Calculations on MgPbSn₄S₆ (P2/m, No. 10) with MACE-MPA-0 (machine-learned potential) yield an elastic Debye temperature of 239.1 K. With HSE06, we obtain for MgZr₂Ti (P4/mmm, No. 123) an elastic Debye temperature of 373.1 K. Calculations on WCoIr (Imm2, No. 44) with HSE06 (remark: doubtful: it relaxed to a cell whose proportions differ from the given one's by over 8%) yield a net moment of 0.6 μB/atom. With HISS, we obtain for CaMnF₆ (R3̄, No. 148) a calculated band gap of 6.9 eV. With r2SCAN+D4, we obtain for Ba₃Ca₃SeS₅ (Cm, No. 8) a hole mass (harmonic mean over directions) of 0.592 m_e. With r2SCAN, we obtain for RbAlBr₆ (P1, No. 1) an energy of formation of -1.3 eV/atom. Calculations on Hf₃TiCN₃ (Pmmm, No. 47) with PBEsol yield an energy of formation of -1.7 eV/atom. Calculations on ordered Mg₀.₂Hg₀.₈S₀.₈Se₀.₂ (R3m, No. 160) with PET-OMAD-S (machine-learned potential) (remark: without LO-TO splitting) yield a top optical phonon of 349 cm-1.